We ran r²SCAN+rVV10 on Zr-substituted perovskite SrTiO3 (1 Zr on Ti sites per 4 formula units) (P1 film, (110) orientation, epitaxially clamped to SrRuO3) (remark: not checked against measurements; for one orientation of the dopants) and found that its average Sr bond length is 2.711 Å, its minimum Sr bond distance d_min is 2.520 Å, its effective number of nearest neighbors around Sr is 10.4, its largest Sr displacement magnitude u_max from ideal positions is 0.11 Å, its average Zr bond length is 2.058 Å and its minimum Zr bond distance d_min is 2.036 Å.
We ran HSE06 on r²SCAN geometries on the 30° Shockley partial in ZnTe in F-43m (Burgers vector 1/6⟨112⟩, line along ⟨110⟩, glide plane (111), core structure: glide set, unreconstructed, dipole array with cores 20 Å apart) (remark: the same calculation in r2SCAN missed its lab check) and found that its relative core energy ΔE_core (vs the r2SCAN ground-state core, mean of Te and Zn cores) is 0.003 eV/Å.
We ran HSE06 on the O–P complex (O_i–P_Si) in quartz (SiO2) in P3221 (charge 0, spin 1/2, about C2 symmetry, nucleus: O with 1 P at 1.57 Å, part of the defect and with the most spin) and found that its local p-channel spin population (PAW-sphere projection) is 0.668 electrons.
When the gas-phase dissociative ionization e⁻ + Nb(NtBu)(NEt2) → Nb(NEt2) + NtBu⁺ (rearranged) + 2 e⁻ is calculated with B2GP-PLYP-D3(BJ)//ωB97X-D3(BJ) (remark: not checked against measurements; a ground state's spin is unsure), the thermochemical reaction threshold ΔE(0 K) is 11.50 eV.
We ran binary-encounter-Bethe (BEB) theory on Hartree-Fock orbitals with an ωB97M-V threshold on gaseous CrCp2 (name: bis(cyclopentadienyl)chromium) (remark: not checked against measurements; Hartree-Fock's electronic state may differ from DFT's) and found that its σ_max (total electron-impact ionization) is 25.0 Å² and its energy of the electron-impact ionisation cross-section maximum is 76 eV.
When the etch step (*N)2(*NH)SiH + HF(g) → (*N)2SiHF···*NH2 (HF adding across the Si-N back bond (to *NH)) on NH2/NH-terminated β-Si3N4(0001) (6.0 NH2/nm², 6.0 NH/nm²) (1.50 nm² surface cell) is calculated with HSE06-D3(BJ)//r²SCAN+rVV10 with a ωB97M-V cluster correction (remark: not checked against measurements), the energy change on adsorption of the intact reactant (negative if bound) is -0.71 eV and the ΔE_rxn from isolated reactants to product is 0.07 eV.
When gaseous MoCl4(NCMe)⁻ (quartet, anion of: (acetonitrile)tetrachloromolybdenum) is calculated with PBE0-D3(BJ)//ωB97X-D3(BJ) (remark: the doublet is spin-contaminated, so the true gap may differ much), the Eel(doublet) − Eel(quartet) is 0.50 eV.
We ran HSE06 on an O vacancy near the interface of amorphous HfO2 on amorphous InGa3Zn2O8 (2.5 Å into the amorphous InGa3Zn2O8 from interface 1, at a site bonded to 2 Ga + 1 In) (remark: one site in one model; one charge is only metastable; the glass itself may hold the carrier; includes a wider rearrangement of the stack; not converged with the cell's size; a lower structure may be missing; this method missed its lab check; includes rebonding) and found that its vertical CTL (+1 → +2) referenced to the VBM of a-InGa3Zn2O8 is 2.06 eV, its structural relaxation energy after vertical charging, q = +1 to q = +2 is 1.17 eV and its mass-weighted structural difference between the equilibrium geometries in charge states +2 and +1 is 6.1 amu^½ Å.
When the gas-phase dissociation AsHEt → AsEt + H is calculated with PBE0-D3(BJ)//ωB97X-D3(BJ) (remark: not checked against measurements), the BDE(0 K) is 2.84 eV.
We ran scalar-relativistic r²SCAN on a neutral Y atom interacting with a neutral W atom in vacuum (lowest-energy state found, separate α and β spatial orbitals) and found that its net number of unpaired electrons at 0.8 Å is 1, its net number of unpaired electrons at 0.9 Å is 1, its net number of unpaired electrons at 1 Å is 1, its net number of unpaired electrons at 1.1 Å is 1, its net number of unpaired electrons at 1.2 Å is 1 and its net number of unpaired electrons at 1.3 Å is 1.
We ran rev-vdW-DF2//r²SCAN+rVV10 on the reaction Ge2H6(g) + Cl* → GeH3* + GeH3Cl(g) (exchange with a surface group; the two bonds swap partners) at a surface Si atom on Si(001)-(2×1):Cl (2.36 nm² surface cell) (remark: not checked against measurements; includes a rearrangement after desorption) and found that its maximum uphill energy along the full pathway through desorption, from any state to any later one is 2.22 eV.
When the reaction Zr(OH)3(g) + e⁻ → Zr(OH)2(g) + OH⁺(g) + 2e⁻ is calculated with CCSD(T)//ωB97X-D3(BJ) (remark: not checked against measurements; a ground state's spin is unsure), the thermochemical reaction threshold ΔE(0 K) is 18.71 eV.
We ran ωB97M-V//ωB97X-D3(BJ) on the gas-phase DEA reaction IrH2 + e⁻ → IrH + H⁻ (remark: not checked against measurements) and found that its thermochemical reaction threshold ΔE(0 K) is 2.26 eV.
We ran HSE06-D3(BJ)//r²SCAN+rVV10 on the etch step (*Ge)(*Si)SiCl2 + HCl(g) → (*Ge)SiCl3 + *SiH (HCl breaking the Si-Si back bond; once the site has reacted with 1 Cl2) on Si0.5Ge0.5(100)-2×1 capped with one Cl per dimer atom (1.22 nm² surface cell) (remark: r2SCAN+rVV10 missed its lab check on barriers; includes the strain of a crowded layer; one random arrangement of the alloy) and found that its activation energy Ea, referenced to the adsorbed state is 1.65 eV, its energy of the TS referenced to the separated reactants is 1.47 eV, its energy barrier for the back reaction is 2.52 eV and its Ea,overall (largest rise from any state to a later one) is 1.65 eV.
We ran ωB97M-V/C-PCM//B3LYP-D4 on the aqueous reaction Si(NH2)F2-NH2 + F⁻ (Si–N cleavage, SiN_x cluster model) (associative attack at 1 molar etchant, with 3 more water molecules included explicitly) (remark: this method missed its lab check; the change with temperature is unreliable; ωB97M-V's Si-N barriers are far below those from measured etch rates) and found that its log₁₀(k_TST/s⁻¹) per bond (80 °C, [etchant] = 1 M) is 3.8.
When the Σ49 (9-14)[11-2] symmetric tilt grain boundary in fcc Ir is calculated with PBEsol + SOC + Landauer transport (remark: the same calculation in r2SCAN missed its lab check), the AR is 0.646 fΩ m², the mean electron reflection probability is 55.8 % and the Landauer conductance per unit cross-sectional area is 0.8638 ×10¹⁵ S/m².
We ran r²SCAN+rVV10 on the reaction La-O + HF → La-F + H-O of one molecule with one La-O bond in La2O3 glass (single representative site, r(La–O) = 2.46 Å, 7 O on the attacked La, 4 La on the leaving O, angles to the bond 104°/106°/135°) (remark: this method missed its lab check on reaction energies; a learned potential made the glass; other bonds change too; the search is unsure in glasses with a metal; the molecule falls apart with no barrier) and found that its energy change on reaction, starting from the free gas and the gas-free glass (negative when favoured) is -1.68 eV.
We ran PBEsol (partly with r²SCAN force constants) + T-matrix and Boltzmann transport on Sb on As's site in zinc-blende AlAs in F-43m (neutral, 1e20 defects/cm³) (remark: the same calculation in r2SCAN missed its lab check) and found that its average rate of phonon scattering by defects at 0.5 THz is 0.010 ns⁻¹, its average rate of phonon scattering by defects at 1 THz is 0.24 ns⁻¹, its average rate of phonon scattering by defects at 1.5 THz is 2.7 ns⁻¹, its average rate of phonon scattering by defects at 2 THz is 41 ns⁻¹, its average rate of phonon scattering by defects at 3 THz is 35 ns⁻¹ and its average rate of phonon scattering by defects at 4 THz is 31 ns⁻¹.
We ran r²SCAN+rVV10 on the band of the torsion of OH bonded to Ga (mixed with the skeletal bend at Ga bonded to four O; the lower in wavenumber of 2 such; 3 modes per cell) on hydroxylated β-Ga2O3(010) bearing 5.8 terminal OH and 5.8 μ-OH per nm² (cell area 1.4 nm²) (remark: not checked against measurements; noisy force constants; less sure, as it couples to atoms that were held) and found that its infrared intensity I⊥ (per cell, field perpendicular to the surface plane) is 3.0 km/mol.
When AlN in P63mc (B4 structure, equitriaxial tension) is calculated with r2SCAN, the shortest Al–N bond length at peak stress among bonds present in the unstrained crystal is 2.13 Å and the length of the longest original Al–N bond at the stress maximum is 2.19 Å.
When the reaction AlH(acac)* → AlH* + acac* on Al/Sc-terminated Al3Sc(111) (acac: acetylacetonate) is calculated with harmonic transition-state theory on RPBE//rev-vdW-DF2 (remark: DFT didn't follow the whole path), the log10 of the forward rate constant in s⁻¹ at 200 °C is -3.9, the log10 of the forward rate constant in s⁻¹ at 300 °C is -1.3, the log10 of the forward rate constant in s⁻¹ at 400 °C is 0.6 and the log10 kb (s⁻¹ per site, unit coverages) at 300 °C is 3.6.
We ran optB88-vdW//rev-vdW-DF2 on H2* + Cl* → HCl* + H* on an Si-terminated tetragonal-phase MoSi2(112) slab (remark: the same calculation in rev-vdW-DF2 missed its lab check) and found that its barrier height from the separately adsorbed reactants is 1.24 eV.
When the reaction H(g) → H(surface) on 4H-SiC(0001), with one H on each top Si atom, after adsorbing 12.2 H per nm² (0.98 nm² surface cell) is calculated with HSE06//r²SCAN+rVV10 (remark: r2SCAN+rVV10 missed its lab check on metals; a rebuilt layer, which a real surface needn't reach; on the hexagonally stacked one of this polytype's two terraces), the coverage-averaged reaction energy, 0 → this coverage is -2.08 eV.
When a Zn atom (bonded to 4 O; 3.79 Å from the defect) at interstitial H (charge -1; as H on metal; nearest metals Ga at 1.7 Å, Zn at 2.0 Å, Zn at 2.4 Å, Zn at 2.8 Å and Zn at 3.2 Å) in a-In–Ga–Zn–O with cation ratio In:Ga:Zn = 2:1:3 is calculated with LAK on r²SCAN geometries (remark: such values missed their lab check; a learned potential made the glass; usually not the lowest form at this charge), the ⁶⁷Zn quadrupolar coupling constant C_Q is 29.7 MHz.
When a free-standing (010) film of 6 cation layers cut from monoclinic (P21/c) ZrO2 (with 2 NH3 taken up on each face per 27 Å² cell) is calculated with r²SCAN+rVV10 (remark: not checked against measurements), the average bond length in cation layer 1 from the surface (averaged over both surfaces) is 2.157 Å, the average bond length in cation layer 2 from the surface (averaged over both surfaces) is 2.145 Å and the average bond length in cation layer 3 from the surface (averaged over both surfaces) is 2.145 Å.
When gaseous HfH(NMe2) (name: (dimethylamido)hydridohafnium) is calculated with ωB97M-V//ωB97X-D3(BJ) (remark: the spin-orbit correction may lower a closed shell slightly too much), the Hf 6s character of the vertically ionized orbital is 49 %, the Hf 5d character of the vertically ionized orbital is 41 %, the fraction of the orbital vacated by vertical ionization not spanned by the occupied free-atom shells is 6 % and the r_rms of the orbital vacated on vertical ionisation is 1.8 Å.
We ran B3LYP-D4/C-PCM on aqueous-phase scission of the tin–oxygen bond in Sn(OH)3-OSn(OH)3 (a molecular model for SnO2) by H2O2 (whose oxygen–oxygen bond stays intact) (3 extra explicit H2O, [etchant] = 1 M, incoming ligand coordinates to the metal first) (remark: this method missed its lab check; the metal has fewer neighbors than in many solids, so may react far more easily than its film; the metal may hold too few waters; ωB97M-V's barriers on metals are below measured ones; forms with a further bridge, which can be much lower, were left out) and found that its ΔG(lower → upper point) at T = 25 °C using the barrier-determining pair from ωB97M-V is 40.9 kJ mol⁻¹.
We ran HSE06 on Se-substitutional Ga in freestanding ML 2H-MoSe2 (remark: such sites, shapes and spins missed their lab check) and found that its total spin magnetisation (q = -1) is 0.0 Bohr magnetons, its d(Ga–Mo) to the nearest neighbour at q = -1 is 2.49 Å and its Bader charge of the Ga atom in charge state -1 is 0.30 e.
When cleavage of the RuF2(CO)3–CO bond in gas-phase RuF2(CO)4 is calculated with r²SCAN-D4//ωB97X-D3(BJ) (remark: not checked against measurements), the BDE(0 K) is 0.99 eV.
We ran r²SCAN with semicore states on an O atom (bonded to 1 In, 1 Ga and 2 Zn at 1.87 to 2.23 Å) in a-In–Ga–Zn–O with cation ratio In:Ga:Zn = 2:1:2 (undefected host, quenched structure no. 4) (remark: such values missed their lab check; a learned potential made the glass; the sign means little, as η is near 1) and found that its ¹⁷O quadrupole coupling C_Q (eQV_zz/h) is -1.45 MHz.
We ran B3LYP-D4/C-PCM on the third intermediate in the aqueous cleavage of the Si-N bond of SiF3-NHSiH3 (a cluster model of silicon nitride) by HF2⁻ (3 further explicit waters, etchant at 1 mol/L, associative path; at this point: adduct) and found that its Si-N bond distance (bond to the leaving group) is 1.958 Å, its Si–O bond distance (new bond) is 1.833 Å and its angle of the new bond relative to the bond to the leaving group is 89 °.
We ran optB88-vdW//r²SCAN+rVV10 on bis(ethylcyclopentadienyl)ruthenium adsorbed on a full inhibitor layer of ethanol (bound by EtOH → C2H5O* + ½ H2; 6.7 per nm²), less one molecule per cell, on clean TiN(100) surface (1.78 nm² supercell) (remark: not checked against measurements; its electronic state is in doubt) and found that its adsorption energy for molecular (undissociated) adsorption, negative if favorable is -0.91 eV.